{"compound": "fully oxygen-covered TiN(111), with the O adatoms extending the N sublattice and a third of them carrying H", "system": "surface Ti atom (bonded to 2 O and 3 N, and to O of the adsorbate; 1.1 Å below the adsorbate-free surface's top heavy atom; one of 3 alike) beside reacted butanal (turned into C4H9O2 (with OH from the slab, on Ti)), adsorbate coverage of 1.08 per nm²", "method": "RPBE ΔSCF on r2SCAN+rVV10 geometries", "remark": "its lab check passed, but had no case like this; an idealized termination; other products may be lower", "Ti 2p3/2 binding energy shift relative to the substrate peak [eV]": 0.22}
{"compound": "amorphous WO3 with 4.1 OH per nm² (a model of tungsten's native oxide)", "system": "RuO4 adsorbed, 1.46 nm² cell, gas at 10 Pa", "method": "transition-state theory on rev-vdW-DF2//r2SCAN+rVV10", "remark": "not checked against measurements; one patch of a glass that a learned potential made", "log10(equilibrium coverage) of the molecularly adsorbed species at 250 °C, as a fraction of sites and with reactions neglected": -7.8}
{"compound": "C", "space_group": "Fd-3m", "system": "Mg on C's site, charge +1, spin 3/2, about Td symmetry, nucleus: C with 3 C at 1.49 Å and 1 Mg at 1.87 Å, with the most spin, mean of 4 alike", "method": "DD-PBE0 on HSE06 geometries", "carbon-13 contact hyperfine coupling [MHz]": 18.1, "anisotropic ¹³C HFC A_aniso (A∥ = A_iso + 2A_aniso) [MHz]": 18.2, "net spin within the atom's Voronoi cell [electrons]": 0.438}
{"compound": "C in-diffusion at Si-terminated tetragonal WSi2(112)", "system": "1.2 × 10¹⁴ C atoms/cm², migration from the most favorable site no deeper than 2.15 Å to the most favorable one 2.15–4.3 Å deep", "method": "rev-vdW-DF2", "remark": "not checked against measurements; the saddle leads to a state with a displaced host atom", "overall barrier height excluding zero-point energy [eV]": 1.62, "ZPE correction to Ea [eV]": -0.05, "pre-exponential factor k0 of the rate coefficient at 300 °C [s⁻¹]": 1.1e+13}
{"compound": "the gas-phase dissociative ionization e⁻ + Mo(iPrCp)H → MoH⁺ + iPrCp + 2 e⁻", "method": "B2GP-PLYP-D3(BJ)//ωB97X-D3(BJ)", "remark": "not checked against measurements; a ground state's spin is unsure", "thermochemical threshold Eth(0 K) [eV]": 10.93}
{"compound": "wz-GaN with a cation-site Y concentration of 8.33%", "system": "no applied stress, one SQS realization with cell contents Ga44Y4N48", "method": "HSE06", "remark": "this method missed its lab check", "calculated energy band gap (counting any defect levels) [eV]": 3.17}
{"compound": "electron-impact ion-pair formation of Sc⁺ and Cl⁻ from gas-phase ScCl", "method": "CCSD(T)//ωB97X-D3(BJ)", "remark": "not checked against measurements; a ground state's spin is unsure", "thermochemical threshold Eth(0 K) [eV]": 7.57}
{"compound": "hcp Ru(0001) with an ordered adlayer of one O atom per two primitive surface cells", "system": "p(2×1) pattern, 13 Å² surface cell", "method": "PBEsol + Boltzmann transport", "remark": "the same calculation in r2SCAN missed its lab check; the layer's order was imposed", "1 − p, with p the Fuchs specularity parameter (0 for specular reflection)": 0.321, "thickness-normalized surface resistivity contribution, Δρ·t per surface, thick film [μΩ cm nm]": 2.31}
{"compound": "an extra Mo atom in porous organosilicate glass (SiCOH) with two methyl groups to three Si", "system": "mean over cells' lowest sites", "method": "HSE06 on r2SCAN geometries", "remark": "not checked against measurements; the glass is a bond-switching model", "(2+/+) double donor level above the valence band [eV]": 2.44, "(+/0) donor level above the valence band [eV]": 4.10}
{"compound": "the gas-phase dissociative electron attachment e⁻ + Mo(NH2)3 → Mo(NH2)2⁻ + NH2", "method": "ωB97M-V//ωB97X-D3(BJ)", "remark": "not checked against measurements", "thermochemical threshold Eth(0 K) [eV]": 3.06}
{"compound": "P2 adsorbed on Mo(110)", "method": "rev-vdW-DF2", "remark": "some starts fell apart, so it may be short-lived", "net adsorbate charge (Bader partitioning of the electron density) [e]": -0.95, "ΔWF on adsorption, 1.12 nm² per adsorbate [eV]": 0.16, "highest harmonic wavenumber of the adsorbate [cm^-1]": 345}
{"compound": "hydrogenated amorphous silicon, with 10% H (modelled as H12Si108)", "system": "one HF molecule", "method": "transition-state theory on r2SCAN+rVV10", "remark": "not checked against measurements; a learned potential made the glass; for the intact gas, which may also react with the glass; uncertain by an order of magnitude or more; a real film may be far more permeable; in some cells a lower path may be missing, or another electronic state may be lower, or one of the path's saddles is unconfirmed, so the barrier may be too low", "log10 of the permeation coefficient in mol/(m·s·Pa) (low-pressure limit, 25 °C, median of 5 cells)": -53.7, "log10 of the permeation coefficient in mol/(m·s·Pa) (low-pressure limit, 200 °C, median of 5 cells)": -39.2, "log10 of the permeation coefficient in mol/(m·s·Pa) (low-pressure limit, 400 °C, median of 5 cells)": -31.9}